DFT results

Calculations on interstitial B in melt-quenched amorphous AlMgO (atomic ratio Al:Mg:O = 28.6:14.3:57.1) (averaged over sites) with HSE06 (remark: this method failed its lab check; a learned potential made the glass) yield an effective correlation energy U (charge +2) of -1.16 eV.
With HSE06, we obtain for substitutional Ge on the Al site in melt-quenched amorphous AlHfO (atomic ratio Al:Hf:O = 25:12.5:62.5) (averaged over sites) (remark: this method failed its lab check; a learned potential made the glass) an effective correlation energy U (charge 0) of -0.97 eV.
Calculations on substitutional Ag on the Al site in melt-quenched amorphous ZrAlO (atomic ratio Zr:Al:O = 18.2:18.2:63.6) (averaged over sites) with HSE06 (remark: this method failed its lab check; a learned potential made the glass) yield an effective correlation energy U (charge -1) of 0.48 eV.
Calculations on substitutional Au on the Zr site in melt-quenched amorphous ZrO (atomic ratio Zr:O = 33.3:66.7) (averaged over sites) with HSE06 (remark: this method failed its lab check; a learned potential made the glass) yield an effective correlation energy U (charge -1) of 1.88 eV and an effective correlation energy U (charge -2) of -0.47 eV.